compound, space group, functional, remark, net magnetic moment μ [Bohr magnetons per atom]
KFeO2 (potassium ferrite), P6322, r2SCAN+U, -, 0.00
rhombohedral barium bismuthate, -, r2SCAN+rVV10, -, 0.00
Zn3PCl3, Pm, r2SCAN+rVV10, -, 0.00
CsNaCu6S4, P1, r2SCANh, -, 0.00
TiMoBr6, P42/m, r2SCAN+U+rVV10, the magnetic order is undecided, 0.00
GdWB4, P6/mmm, DFT-r2SCAN, -, 1.13
ZrCu2Si2, I4/mmm, DFT-r2SCAN, -, 0.00
Ba2Cr(BO3)2, C2/m, DFT-r2SCAN, -, 0.00
Na2O2 (sodium peroxide), P63/mmc, DFT-r2SCAN, -, 0.00
Sr2CoSbO6, P21/c, DFT-r2SCAN, -, 0.00
YNiMnO4, P21, r2SCAN+U+rVV10, -, 0.29
Cu2GaAlSe4, P-42c, DFT-r2SCAN, -, 0.00
Hg2As2O3, I213, r2SCAN+rVV10, -, 0.00
CsPbCl3 (cesium lead chloride), P21/m, r2SCAN+rVV10, -, 0.00
AcBi2O4I, Pmmn, r2SCAN+rVV10, -, 0.00
CeMg2Si2, P4/mmm, DFT-PBE, -, 0.00